{"formula": "K2ZrSe3", "sg": "Cmc2_1", "xc": "r²SCAN", "net moment [μB/atom]": 0.00}